DFT results

Calculations on Ba on Ga's site in ZnInGaO4 (space group R3m) with r2SCAN meta-GGA yield an unpaired electron count at charge 0 of 1 and an unpaired electron count at charge -1 of 0.0. With r2SCAN meta-GGA, we obtain for Br_Si in diamond cubic silicon an unpaired electron count at charge +2 of 1, an unpaired electron count at charge +1 of 0.0, an unpaired electron count at charge 0 of 1, a local magnetic moment on the Br atom in charge state +2, within its PAW sphere of 0.05 Bohr magnetons and a local magnetic moment on the Br atom in charge state 0, within its PAW sphere of 0.06 Bohr magnetons. With r2SCAN meta-GGA, we obtain for H_N in ordered Sc0.125Al0.875N (space group Cm, No. 8) (ordered alloy, site 4b, coordination 3 Al + 1 Sc, mean host bond length 1.91 Å) an unpaired electron count at charge +2 of 0.0, an unpaired electron count at charge +1 of 1, an unpaired electron count at charge 0 of 0.0, an unpaired electron count at charge -1 of 1, an unpaired electron count at charge -2 of 0.0 and a local magnetic moment on the H atom in charge state +1, within its PAW sphere of 0.01 Bohr magnetons. Calculations on vanadium on the Zr site in monoclinic zirconia (space group P21/c, No. 14) with r2SCAN meta-GGA yield an unpaired electron count at charge +1 of 0.0, an unpaired electron count at charge 0 of 1, an unpaired electron count at charge -1 of 2, an unpaired electron count at charge -2 of 3, a local magnetic moment on the V atom in charge state 0, within its PAW sphere of 1.02 Bohr magnetons and a local magnetic moment on the V atom in charge state -1, within its PAW sphere of 1.83 Bohr magnetons.